First-principles data

Au<sub>2</sub>Cs<sub>2</sub>S<sub>4</sub>Sn [Fddd, #70], (011) slab, top layer Cs, then S / r2SCAN+rVV10 / theoretical E<sub>g</sub>,surf: 2.33 eV
chalcopyrite CdGeP2 [I-42d], interstitial Ge, in the growth that favours it most / r2SCAN with HSE06 band edges (remark: further charges may be stable) / formation energy for E<sub>F</sub> in the middle of the band gap: 3.39 eV